Calculated properties

DFT (r2SCAN) gives Tl2V8O21 (C2/m) an average Tl Bader charge of 0.89 e, an average V Bader charge of 2.31 e and an average O Bader charge of -0.97 e.
r2SCAN+U gives WKCs2F6 (R-3m) an average Cs Bader charge of 0.93 e, an average K Bader charge of 0.87 e, an average W Bader charge of 2.18 e and an average F Bader charge of -0.82 e.
r2SCAN+rVV10 predicts that Ag2SO4F (C2) has an average Ag Bader charge of 0.97 e, an average S Bader charge of 4.03 e, an average O Bader charge of -1.32 e and an average F Bader charge of -0.67 e.
DFT (r2SCAN) predicts that Zn11CuLa (C2/m) has an average La Bader charge of 1.37 e, an average Cu Bader charge of -0.31 e and an average Zn Bader charge of -0.10 e.
DFT (r2SCAN) gives Heusler InCu2Er an average Er Bader charge of 1.48 e, an average Cu Bader charge of -0.64 e and an average In Bader charge of -0.21 e.
DFT (r2SCAN) predicts that Na2TiSi4O11 (I4/m) has an average Na Bader charge of 0.90 e, an average Ti Bader charge of 2.41 e, an average Si Bader charge of 3.34 e and an average O Bader charge of -1.60 e.
DFT (r2SCAN) predicts that Pb2MgEu (P4/mmm) has an average Eu Bader charge of 1.15 e, an average Mg Bader charge of 1.14 e and an average Pb Bader charge of -1.14 e.
DFT (r2SCAN) gives Y2PSe (R-3m) an average Y Bader charge of 1.79 e, an average P Bader charge of -2.06 e and an average Se Bader charge of -1.51 e.
DFT (r2SCAN) gives Hf4InN2S (P-6m2) an average In Bader charge of -0.96 e, an average Hf Bader charge of 1.63 e, an average N Bader charge of -2.04 e and an average S Bader charge of -1.50 e.
DFT (r2SCAN) gives Mn6YGe6 (P6/mmm) an average Y Bader charge of 1.62 e, an average Mn Bader charge of 0.26 e and an average Ge Bader charge of -0.53 e.
DFT (r2SCAN) gives MgAl2(AsO4)2(OH)2·8H2O (P-1) an average Mg Bader charge of 1.78 e, an average Al Bader charge of 2.61 e, an average H Bader charge of 0.63 e, an average As Bader charge of 2.86 e and an average O Bader charge of -1.34 e.
DFT (r2SCAN) gives Ti3Zn3N (Fd-3m) an average Ti Bader charge of 1.31 e, an average Zn Bader charge of -0.67 e and an average N Bader charge of -1.94 e.
DFT (r2SCAN) predicts that Ga6Fe6Lu (Immm) has an average Lu Bader charge of 1.58 e, an average Fe Bader charge of -0.10 e and an average Ga Bader charge of -0.17 e.
r2SCAN+rVV10 gives NpBiLiS4 (Imma) an average Li Bader charge of 0.90 e, an average Bi Bader charge of 1.38 e, an average Np Bader charge of 2.05 e and an average S Bader charge of -1.08 e.
r2SCAN+rVV10 gives AgK2RbBr5 (Cmc21) an average Rb Bader charge of 0.84 e, an average K Bader charge of 0.85 e, an average Ag Bader charge of 0.63 e and an average Br Bader charge of -0.63 e.
DFT (r2SCAN) predicts that tetragonal Ni3P has an average Ni Bader charge of 0.13 e and an average P Bader charge of -0.39 e.
DFT (r2SCAN) gives Zn4KAs2P (P4/mmm) an average K Bader charge of 0.82 e, an average Zn Bader charge of 0.59 e, an average As Bader charge of -0.99 e and an average P Bader charge of -1.18 e.
r2SCAN+rVV10 gives NH11F8 (P21/c) an average N Bader charge of -1.14 e, an average H Bader charge of 0.67 e and an average F Bader charge of -0.77 e.
DFT (r2SCAN) gives Re2BiO6 (C2/c) an average Bi Bader charge of 1.98 e, an average Re Bader charge of 2.37 e and an average O Bader charge of -1.12 e.
DFT (r2SCAN) predicts that Mn3Zn7 (C2/m) has an average Mn Bader charge of 0.42 e and an average Zn Bader charge of -0.18 e.
DFT (r2SCAN) gives MgBa2SbO6 (R-3m) an average Ba Bader charge of 1.61 e, an average Mg Bader charge of 1.75 e, an average Sb Bader charge of 2.99 e and an average O Bader charge of -1.33 e.
DFT (r2SCAN) predicts that Ni3Zr2Si (R-3m) has an average Zr Bader charge of 1.43 e, an average Ni Bader charge of -0.79 e and an average Si Bader charge of -0.47 e.
r2SCAN+rVV10 gives Sr6GaN (C2/m) an average Sr Bader charge of 0.79 e, an average Ga Bader charge of -2.64 e and an average N Bader charge of -2.08 e.
DFT (r2SCAN) gives TiNa8As4 (Fd-3m) an average Na Bader charge of 0.80 e, an average Ti Bader charge of 1.40 e and an average As Bader charge of -1.95 e.